{"formula": "Be3CdO4", "sg": "I-42m", "xc": "PET-OMat-S (machine-learned potential)", "volume [A^3/atom]": 9.0}
{"formula": "LaNi2Si3", "sg": "P6/mmm", "case": "+0.8% biaxial strain in the (0001) plane", "xc": "PET-OMAD-S (machine-learned potential)", "volume [A^3/atom]": 14.8}
{"formula": "hafnium ditelluride (HfTe2)", "sg": "P-3m1", "xc": "rev-vdW-DF2", "volume [A^3/atom]": 29.8}
{"formula": "ScZnAlO4", "sg": "R3m", "case": "-2% biaxial strain in the (0001) plane", "xc": "PBEsol", "volume [A^3/atom]": 10.5}
{"formula": "CsBiO3", "sg": "Pm-3m", "case": "-2.4% uniaxial strain along [001]", "xc": "PET-OMat-S (machine-learned potential)", "volume [A^3/atom]": 17.0}
{"formula": "IrNiGe2", "sg": "Pmc21", "xc": "LDA", "volume [A^3/atom]": 14.0}
{"formula": "PbTi2ZrO6", "sg": "P4/mmm", "xc": "PBEsol", "volume [A^3/atom]": 11.5}
{"formula": "ScNbGa4", "sg": "F222", "xc": "PBEsol", "volume [A^3/atom]": 16.9}